First-principles data

With DFT (r2SCAN), we obtain for a Ga atom (neighbours O at 1.85, 1.90, 2.03 and 2.18 Å; H at 1.55 Å; nearest metal In at 2.87 Å; 1.55 Å from the defect) at interstitial H (charge -1; as H on metal; nearest metals Ga at 1.6 Å, In at 2.6 Å, Zn at 2.7 Å, In at 3.4 Å and Ga at 3.6 Å) in amorphous InGaZnO4 of low density (4.75 g/cm³) (remark: not checked against measurements; a learned potential made the glass; usually not the lowest form at this charge; without the cell's charged background, about 0.2 eV higher per unit of positive charge; with the core hole its sign may differ) an initial-state Ga 1s core-level binding energy shift relative to the Ga average in the defect-free film of 0.15 eV and a Ga 1s binding energy shift in the initial-state approximation, relative to the same atom without the defect of -0.12 eV.
Calculations on a Ga atom (bonded to 4 O; 3.45 Å from the defect) at interstitial H (charge -1; as H on metal; nearest metals Ga at 1.5 Å, Ga at 2.9 Å, Ga at 2.9 Å, Ga at 3.0 Å and Ga at 3.0 Å) in am-Ga$_2$O$_3$ with DFT (r2SCAN) (remark: not checked against measurements; a learned potential made the glass; usually not the lowest form at this charge; includes a lasting rearrangement of the glass; without the cell's charged background, about 0.2 eV higher per unit of positive charge; with the core hole its sign may differ) yield an initial-state Ga 1s core-level binding energy shift relative to the Ga average in the defect-free film of 0.11 eV and a Ga 1s binding energy shift in the initial-state approximation, relative to the same atom without the defect of -0.10 eV.